Calculated properties

HSE06 predicts that the point defect Al$_{\mathrm{i}}$ in rhombohedral Bi$_2$Te$_3$ (R$\bar{3}$m) has a nearest-neighbour distance d$_{NN}$ of Al (neighbour: Te), charge +3 of 2.58 Å and a nearest-neighbour distance d$_{NN}$ of Al (neighbour: Te), charge +1 of 2.65 Å.